Simulation summary

- Cl-passivated 2×1 Si(100) surface with each dimer atom capped by a single Cl, one impact of a neutral 25 eV He atom, at normal incidence onto a 0 K slab, aimed 0.1 Å from the highest Si, flight line 0.75 Å from Cl (1.9 Å above the top) and 0.10 Å from Si (at the top), depth below the top host atom, heights above it negative: r²SCAN molecular dynamics (remark: one trajectory, not a mean) potential energy change at 61.6 fs 8.16 eV, potential energy change at 103.4 fs 10.94 eV, potential energy change at 523.4 fs 7.97 eV
- oxygen interstitial near the heterointerface of an amorphous HfO2 film on amorphous InGaZnO4, a-InGaZnO4, 0.7 Å from interface 2, neighbours 1 Hf + 1 In + 1 O at q = +1, 2 Hf + 1 In at q = -2: HSE06 (remark: one site in one model) spin-only total magnetic moment of the supercell, charge state 0 0.00 μ_B, shortest bond length of the O atom, to O, charge state 0 1.439 Å, q_IAO(O), charge state 0 -0.46 e